Compound & Space group & Theory & Remark & Highest zone-center phonon [cm-1] \\
\hline
Hf$_{2}$PtNiGe$_{2}$ & R3m & PBEsol & without LO-TO splitting & 249 \\
MgPd$_{5}$Hg$_{2}$ & I4/mmm & PBEsol & without LO-TO splitting & 270 \\
Ba$_{2}$AgIn$_{7}$ & P-4m2 & PET-OMAD-S (machine-learned potential) & without LO-TO splitting & 162 \\
ZrGa6 & Fm-3m & PET-MAD-S 1.6 (machine-learned potential) & without LO-TO splitting & 240 \\